{"compound": "monoclinic hafnium dioxide", "system": "Hᵢ–Nᵢ pair, net spin 0 μB at charge +2 and 1 μB at charge +1, in a metastable form at charge +1", "method": "DFT (r2SCAN)", "remark": "a lower electronic state was found; one charge is never the lowest (negative U); one vibration describes it poorly; the host also self-traps holes; such barriers missed their lab check, and real ones can be far lower", "ΔE_b for hole capture, q = +1 (classical, from potential energy curves along the configuration coordinate) [eV]": 0.29}